DFT results

crystal	space group	system	theory	remark	result
tetragonal SnO	-	neutral Li in an interstitial position, 32-atom supercell at -0.75% (001) epitaxial strain	optB88-vdW	-	DOS within ~0.4 eV of E$_{F}$ 0.066 states/eV per atom
TaTiCo$_{6}$Al$_{4}$	Pmm2	-	r²SCAN	-	DOS within ~0.4 eV of E$_{F}$ 0.334 states/eV per atom; spin polarisation near the Fermi level 58.45 %; maximum spin magnetic moment on a single atom 0.909 μ_B
Na$_{2}$Al$_{2}$SiGe	P4mm	neutral Na on the Ge site, supercell size: 24 atoms	BLYP	-	DOS within ~0.4 eV of E$_{F}$ 0.228 states/eV per atom
TiMo3N4	P-3m1	under +2% of biaxial strain in the (0001) plane	LDA	-	DOS within ~0.4 eV of E$_{F}$ 0.413 states/eV per atom
Ni2Ge	P63/mmc	Cd substituting for Ge, 25% Cd	LDA	-	DOS within ~0.4 eV of E$_{F}$ 0.647 states/eV per atom
Hf$_{2}$Ti$_{3}$NbN$_{6}$	C2/m	C incorporated on the N sublattice (next to 3 Hf and 3 Ti), 8.33% C doping	PBEsol	doubtful: the cells may differ in a second way, such as a distortion that only some of them made, so their differences needn't come from the stated change	DOS within ~0.4 eV of E$_{F}$ 0.377 states/eV per atom
famatinite Cu$_{3}$SbS$_{4}$	I$\bar{4}$2m	-	SCAN	-	DOS within ~0.4 eV of E$_{F}$ 0.258 states/eV per atom
Ti$_{3}$NiSi$_{4}$	Pmc2$_{1}$	-	PBE	-	DOS within ~0.4 eV of E$_{F}$ 0.555 states/eV per atom
MnCoNi$_{6}$	P4/mmm	-	PBE	-	DOS within ~0.4 eV of E$_{F}$ 1.148 states/eV per atom; spin polarisation near the Fermi level -53.88 %; maximum spin magnetic moment on a single atom 3.300 μ_B
LiIrGa$_{2}$	I4/mmm	neutral vacancy on the Li sublattice, 32-atom supercell at +1.5% (001) epitaxial strain	SCAN	-	DOS within ~0.4 eV of E$_{F}$ 0.378 states/eV per atom
bcc In	-	substitutional As, 1 out of 32	PBE	-	DOS within ~0.4 eV of E$_{F}$ 0.527 states/eV per atom
PdNi3	P4/mmm	-	PBE	-	DOS within ~0.4 eV of E$_{F}$ 1.543 states/eV per atom; maximum spin magnetic moment on a single atom 0.755 μ_B
LiIn3	Pm-3m	-	revTPSS	-	DOS within ~0.4 eV of E$_{F}$ 0.385 states/eV per atom
hcp Re	P6$_{3}$/mmc	neutral monovacancy, supercell size: 48 atoms	r²SCAN	-	DOS within ~0.4 eV of E$_{F}$ 0.830 states/eV per atom
PdCoIr$_{2}$Si$_{8}$	Cmmm	Cu incorporated on the Ir sublattice, 1 out of 4	AM05	-	DOS within ~0.4 eV of E$_{F}$ 0.224 states/eV per atom
PdAu	R$\bar{3}$m	-	optB88-vdW	doubtful	DOS within ~0.4 eV of E$_{F}$ 0.612 states/eV per atom
Sn3Si2	R-3m	neutral Si vacancy (next to 4 Sn), 30-atom cell	PBEsol	-	DOS within ~0.4 eV of E$_{F}$ 0.229 states/eV per atom
Hf$_{2}$Mo$_{2}$C$_{3}$	R3m	W incorporated on the Mo sublattice (3-fold site), 1 out of 8	PBE	-	DOS within ~0.4 eV of E$_{F}$ 0.428 states/eV per atom
AuCu$_{2}$Sn$_{3}$	C2/m	-	LDA	-	DOS within ~0.4 eV of E$_{F}$ 0.333 states/eV per atom
monoclinic NbTe$_{2}$	-	neutral vacancy on the Te sublattice (site 3 of 3), supercell size: 27 atoms	PBE	-	DOS within ~0.4 eV of E$_{F}$ 0.527 states/eV per atom
Ge$_{5}$Si$_{2}$C	P3m1	-	GFN1-xTB (tight binding)	-	DOS within ~0.4 eV of E$_{F}$ 0.130 states/eV per atom
ZnCd$_{2}$Mn$_{3}$Te$_{6}$	P312	-	LDA	not the ground state	DOS within ~0.4 eV of E$_{F}$ 0.510 states/eV per atom; spin polarisation near the Fermi level -6.13 %; maximum spin magnetic moment on a single atom 4.038 μ_B
silver subfluoride (Ag$_{2}$F)	P$\bar{3}$m1	C incorporated on the F sublattice, 25% C doping	PBEsol	doubtful	DOS within ~0.4 eV of E$_{F}$ 0.384 states/eV per atom
TiVRuC	P$\bar{3}$m1	B incorporated on the C sublattice (next to 6 Ti), 1 out of 8	r2SCAN+SOC	-	DOS within ~0.4 eV of E$_{F}$ 0.652 states/eV per atom
LaScH$_{4}$	R$\bar{3}$m	neutral vacancy on the H sublattice (4-fold site), supercell size: 24 atoms	PBE	-	DOS within ~0.4 eV of E$_{F}$ 0.376 states/eV per atom
PtHg$_{2}$	P4/mmm	Co incorporated on the Pt sublattice, 1 out of 8	PBEsol	doubtful	DOS within ~0.4 eV of E$_{F}$ 0.389 states/eV per atom
Ti2CN	P4/mmm	Zr substituting for Ti (next to 4 C and 2 N), 1 in 16	PBE	-	DOS within ~0.4 eV of E$_{F}$ 0.308 states/eV per atom
Pt5PdSi3	C2	Au substituting for Pd, 1 in 4	r²SCAN	-	DOS within ~0.4 eV of E$_{F}$ 0.260 states/eV per atom
SnSi$_{4}$C$_{3}$Ge$_{2}$	P3m1	neutral vacancy on the Ge sublattice (3-fold site), supercell size: 30 atoms	LDA	-	DOS within ~0.4 eV of E$_{F}$ 0.156 states/eV per atom
WMo2	P-3m1	Ta substituting for W, 1 in 9	PBE	-	DOS within ~0.4 eV of E$_{F}$ 0.552 states/eV per atom
Mn$_{3}$Co$_{3}$AsP$_{2}$	P$\bar{6}$2m	-	r²SCAN	-	DOS within ~0.4 eV of E$_{F}$ 0.428 states/eV per atom; spin polarisation near the Fermi level -23.30 %; maximum spin magnetic moment on a single atom 3.334 μ_B
Fe$_{2}$Co	R32	neutral Fe on the Co site, supercell size: 24 atoms	r²SCAN	-	DOS within ~0.4 eV of E$_{F}$ 1.428 states/eV per atom